Simulation summary

Within PBE, ZrNbN2 (space group No. 123) (-1.2% equibiaxial strain in (110)) (remark: without LO-TO splitting) is found to have a highest optical phonon frequency at Γ of 548 cm⁻¹. Within PET-MAD-S 1.6 (machine-learned potential), LiAgH2 (space group No. 141) (remark: doubtful: it relaxed to a cell whose proportions differ from the given one's by over 8%; without LO-TO splitting) is found to have a highest optical phonon frequency at Γ of 969 cm⁻¹.